Q: What does r2SCAN on HSE06 geometries give for the Ge–La complex (Ge_{Al}–La_{Al}) in alpha-aluminum oxide (charge +2, spin 1/2, about C1 symmetry, nucleus: Al with 6 O at 1.78 to 2.03 Å, 1.99 Å from the atom with the most spin) (remark: the isotropic part lacks core polarization)?
A: The isotropic ²⁷Al hyperfine coupling a is -11.5 MHz and the axial ²⁷Al hyperfine coupling b (A∥ = a + 2b) is 0.62 MHz.

Q: What does PBEsol on HSE06 geometries give for Al-site Ni in wurtzite aluminum nitride (P63mc, no. 186) (charge -2, spin 1/2, about Cs symmetry, nucleus: Al with 4 N at 1.82 to 1.93 Å, 3.05 Å from the atom with the most spin) (remark: the isotropic part lacks core polarization)?
A: The isotropic ²⁷Al hyperfine coupling a is -3.58 MHz and the axial ²⁷Al hyperfine coupling b (A∥ = a + 2b) is 0.68 MHz.